Simulation summary

At the r2SCAN+rVV10 level, the (10-10) facet of langasite-type Ba3O14P2TeZn3 shows a semilocal electron affinity of 1.93 eV and a semilocal ionisation energy of 5.66 eV. According to r2SCAN+rVV10, the (001) facet of diindium pentatelluride (Cc, No. 9) has a semilocal electron affinity of 3.90 eV and a semilocal ionisation energy of 5.02 eV. At the r2SCAN+rVV10 level, the (11-24) facet of FrRbS (P6_3/mmc, No. 194) shows a semilocal electron affinity of 0.04 eV and a semilocal ionisation energy of 2.68 eV. According to r2SCAN+rVV10, the (01-12) surface of Cs3Al2H3F6 (R-3c) has a semilocal electron affinity of 0.30 eV and a semilocal ionisation energy of 6.13 eV. At the r2SCAN+rVV10 level, the (10-1) facet of Al2MgOs3Ru3Si7 (P-1, No. 2) (remark: about 0.7 eV more on a face of like energy) shows a semilocal electron affinity of 3.16 eV and a semilocal ionisation energy of 3.58 eV. According to r2SCAN+rVV10, the (10-10) facet of wurtzite boron arsenide (P6_3mc, No. 186) has a semilocal electron affinity of 3.39 eV and a semilocal ionisation energy of 4.67 eV. According to r2SCAN+rVV10, the (100) facet of AuCs2I5 (I4mm, No. 107) (remark: about 1.2 eV less on a face of like energy) has a semilocal electron affinity of 4.90 eV and a semilocal ionisation energy of 5.73 eV. According to DFT (r2SCAN), the (010) facet of As2BaO16Sr5V2 (P-1, No. 2) (remark: about 2.4 eV more on a face of like energy) has a semilocal electron affinity of 0.69 eV and a semilocal ionisation energy of 4.96 eV. According to r2SCAN+rVV10, the (100) facet of CaO4Rb2Sn (Pbcn, No. 60) has a semilocal electron affinity of -1.75 eV and a semilocal ionisation energy of 1.46 eV. At the r2SCAN+rVV10 level, the (101) facet of CuLiS3Si (P4_2/mnm, No. 136) shows a semilocal electron affinity of 3.21 eV and a semilocal ionisation energy of 5.32 eV. According to DFT (r2SCAN), the (310) facet of lanthanum oxyorthosilicate (Cmc2_1, No. 36) has a semilocal electron affinity of 1.01 eV and a semilocal ionisation energy of 5.37 eV. According to r2SCAN+rVV10, the (0001) facet of B2F14NiZn2 (R-3, No. 148) has a semilocal electron affinity of 9.24 eV and a semilocal ionisation energy of 11.13 eV. At the DFT (r2SCAN) level, the (001) facet of Ba12O20Ti (P-4, No. 81) (remark: from the mean of two faces 0.8 eV apart; the crystal distorts in a learned potential) shows a semilocal electron affinity of 0.43 eV and a semilocal ionisation energy of 2.69 eV. At the r2SCAN+rVV10 level, the (001) surface of Na6Ca(SO4)4 (P-1) (remark: about 1.3 eV more on a face of like energy) shows a semilocal electron affinity of 0.40 eV and a semilocal ionisation energy of 6.53 eV. At the r2SCAN+rVV10 level, the (100) surface of InGeAsO6 (P42nm) (remark: a learned potential puts a cut that couldn't be used 0.10 J/m² lower) shows a semilocal electron affinity of 6.77 eV and a semilocal ionisation energy of 7.99 eV. At the r2SCAN+rVV10 level, the (001) facet of Ag2Al2S3Te (C2, No. 5) (remark: from the mean of two faces 0.4 eV apart) shows a semilocal electron affinity of 3.98 eV and a semilocal ionisation energy of 6.03 eV. At the r2SCAN+rVV10 level, the (100) facet of NaPrTe2 (I4/mcm, No. 140) (remark: the crystal distorts in a learned potential; 4f levels left out) shows a semilocal electron affinity of 5.21 eV and a semilocal ionisation energy of 5.39 eV. According to r2SCAN+rVV10, the (11-20) facet of 10H-silicon carbide (P3m1, No. 156) has a semilocal electron affinity of 3.28 eV and a semilocal ionisation energy of 5.98 eV. In experiments on SiC (6H, P63mc), the electron affinity is 3.7 eV (300 K). In experiments on SiC (phase not stated), the ionisation energy is 6.5 eV (approximate value). According to r2SCAN+rVV10, the (110) facet of B2 potassium iodide (remark: about 0.4 eV more on a face of like energy) has a semilocal electron affinity of 1.31 eV and a semilocal ionisation energy of 5.38 eV. Experiment gives KI (Fm-3m) an electron affinity of 1.2 eV and an ionisation energy of 7.3 eV (photoemission threshold).